DFT results

We ran DFT (PBEsol) on the (100) face of Ti₂NbGe₂ (titanium niobium germanide) (No. 127) (6.8 Å thick) and found that its WF is 4.14 eV. We ran r2SCAN+SOC on the (112̄0) face of intermetallic CaAu₂AgAl₂ (No. 164) (6.6 Å thick) and found that its WF is 4.22 eV. When the (110) face of intermetallic Mg₃Sc₄Al (No. 123) (4.9 Å thick) is calculated with vdW-DF2, the WF is 3.84 eV. We ran WC on the neutral point defect Ge_Te in a sheet of GeTe (36 atoms/cell) and found that its WF is 4.57 eV. We ran DFT (r2SCAN) on a film, in (100) orientation, of CaZn₂AlSi (calcium zinc aluminum silicide) (film thickness ca. 12 Å, Miller indices {100} in the underlying tetragonal lattice, Ba substitution at the outermost Ca positions) and found that its WF is 3.18 eV. We ran HISS on the (110) face of Ti₂MoSb (titanium molybdenum antimonide) (No. 123) (4.8 Å thick) and found that its WF is 4.34 eV. When a (010) film of Pt5Ni (about 12 Å thick) is calculated with optB86b-vdW, the WF is 5.83 eV. We ran DFT (PBEsol) on the (100) face of stannite Cu₂FeS₄Sn (13.5 Å thick) (remark: not the ground state) and found that its WF is 5.30 eV. We ran MS-B86bl on the (010) face of intermetallic Au₂Ag₃ (No. 71) (8.2 Å thick) and found that its WF is 4.31 eV. We ran hybrid DFT (HSE06) on the (110) face of intermetallic LaYInGa (No. 99) (10.4 Å thick) and found that its WF is 3.21 eV. We ran AM05 on the (100) face of intermetallic PtZn₃ (No. 139) (7.6 Å thick) and found that its WF is 3.46 eV. When the (100) surface of V3Si2 (P4/mbm) (9.5 Å film) is calculated with DFT (PBEsol), the WF is 4.55 eV. We ran HLE17 on the (110) surface of Heusler TiNi2Ga (Fm-3m) (8.2 Å film) and found that its WF is 4.46 eV. When a (110) film of Ti2VSn (about 12 Å thick (on the ordered crystal's own axes)) is calculated with BEEF-vdW (remark: doubtful: the cells may be in different spin or electronic states, so their differences needn't come from the stated change), the WF is 4.61 eV. When the (101) face of intermetallic Pd₃ZnIn₂ (No. 123) (12.0 Å thick) is calculated with hybrid DFT (HSE06), the WF is 4.22 eV. We ran DFT (r2SCAN) on the (0001) face of intermetallic TaZn₃ (No. 194) (15.5 Å thick) and found that its WF is 4.29 eV. When an ultrathin sheet of TiNiSnS₃ (titanium nickel tin sulfide) (No. 11) (2-layer stack) is calculated with DFT-LDA, the WF is 4.22 eV. When the (100) face of MgLaIrSi₂ (magnesium lanthanum iridium silicide) (No. 119) (8.2 Å thick) is calculated with r2SCAN+rVV10, the WF is 3.68 eV. When the (110) face of MnP-type PdSn (6.6 Å thick) is calculated with DFT (r2SCAN), the WF is 4.43 eV. When the (001) face of intermetallic V₄Pd₅ (No. 139) (3.7 Å thick) is calculated with DFT (PBEsol), the WF is 4.56 eV. When a film, in (110) orientation, of intermetallic SnAu (approximately 15 Å thick, with In on the outermost Sn sites) is calculated with DFT (PBEsol) (remark: doubtful), the WF is 4.38 eV. When the (110) face of intermetallic Pd₅Zn₆ (No. 12) (10.5 Å thick) is calculated with DFT (r2SCAN), the WF is 4.18 eV. We ran hybrid DFT (HSE06) on the (100) surface of BaPtNiAl5 (Imm2) (6.2 Å film) and found that its WF is 3.66 eV. When the (110) face of intermetallic Ti₃Al₇ (No. 12) (7.5 Å thick) is calculated with DFT (PBEsol), the WF is 4.11 eV. When the (112̄0) face of V₄ZnAlC₂ (vanadium zinc aluminum carbide) (No. 187) (7.2 Å thick) is calculated with hybrid DFT (HSE06), the WF is 3.64 eV. When the (110) face of intermetallic PtPd₄ (No. 87) (13.0 Å thick) is calculated with MS-PBEl, the WF is 4.61 eV. We ran DFT-LDA on the (100) face of Nb₂WSi₂ (niobium tungsten silicide) (No. 127) (13.1 Å thick) and found that its WF is 4.65 eV. We ran DFT (r2SCAN) on the (001) surface of IrPd8 (I4/mmm) (3.9 Å film) and found that its WF is 4.95 eV. When the (100) face of SrCuNiP₂ (strontium copper nickel phosphide) (No. 119) (8.0 Å thick) is calculated with HSEsol, the WF is 3.57 eV. When a film, in (101̄0) orientation, of intermetallic Zr₃Ir₂PdAl₃ (film thickness ~12 Å, plane indexed on the ordered lattice) is calculated with DFT (PBEsol), the WF is 4.03 eV. We ran r2SCAN+D3(BJ) on an ultrathin sheet of Nb₂TiSe₆ (niobium titanium selenide) (No. 12) (thickness 1 layer) and found that its WF is 5.14 eV. We ran HSE03 on the (100) face of Ba₂ScO₄ (barium scandium oxide) (No. 139) (4.1 Å thick) and found that its WF is 4.67 eV.